Computed values

HSE06 gives a random solid solution of Ge0.375Ni0.625O [Fm-3m, no. 225] (remark: The cell didn't keep the structure that is given, since its atoms moved up to 1.1 Å from their sites and it was strained by 5%, so its values are those of a distorted form) a computed band gap of 1.73 eV.

HSE06 predicts that a random alloy of Cu2Cd0.75Mg0.25SiSe4 [Pmn21] has a computed band gap of 1.69 eV.